{"compound": "TiNbO4", "space_group": "Pmn21, no. 31", "method": "PET-OMat-S (machine-learned potential)", "min. optical phonon freq. at Γ (imag. as negative) [1/cm]": 81.36}
{"compound": "In2Ga2SSe3", "space_group": "P3m1, no. 156", "system": "+1% (0001) biaxial strain", "method": "PET-MAD-S 1.6+D3(BJ) (machine-learned potential)", "min. optical phonon freq. at Γ (imag. as negative) [1/cm]": 20.22}
{"compound": "SnTiN2", "space_group": "R-3m", "method": "DFT (LDA)", "min. optical phonon freq. at Γ (imag. as negative) [1/cm]": -191.2}
{"compound": "FeBr2", "system": "free-standing 2D crystal, strained +1% along both in-plane axes", "method": "MACE-MPA-0 (machine-learned potential)", "min. optical phonon freq. at Γ (imag. as negative) [1/cm]": 76.83}
{"compound": "zinc-blende GaP", "space_group": "F-43m, no. 216", "system": "uniaxially strained by -1% along [110]", "method": "DFT-PBEsol", "min. optical phonon freq. at Γ (imag. as negative) [1/cm]": 356.9}
{"compound": "Cu2ZnSnSe4", "space_group": "I-42m, no. 121", "system": "+0.5% (100) biaxial strain", "method": "PET-MAD-S 1.6 (machine-learned potential)", "min. optical phonon freq. at Γ (imag. as negative) [1/cm]": 60.31}
{"compound": "InN", "space_group": "F-43m", "system": "-3% biaxial strain in the (001) plane", "method": "DFT-PBEsol", "min. optical phonon freq. at Γ (imag. as negative) [1/cm]": 458.4}
{"compound": "fluorite-type NiSi2", "method": "DFT-PBE", "min. optical phonon freq. at Γ (imag. as negative) [1/cm]": 297.0}